DFT results

| crystal | system | method | remark | transport cross-section σ_tr at E = 100 eV [Å²] | transport cross-section σ_tr at E = 300 eV [Å²] | transport cross-section σ_tr at E = 1000 eV [Å²] | transport cross-section σ_tr at E = 3000 eV [Å²] |
|---|---|---|---|---|---|---|---|
| an isolated pair of neutral V and In atoms | lowest electronic state found, classical scattering by the repulsive part of the potential, by centre-of-mass energy | scalar-relativistic PBE0 | not checked against measurements | 4.48 | 2.67 | 1.41 | 0.738 |
| two-atom system of uncharged Br and Te in free space | energy: CM frame, scattering: classical, potential: repulsive part, state: lowest found | scalar-relativistic ωB97M-V | not checked against measurements | 5.24 | 3.25 | 1.79 | 0.934 |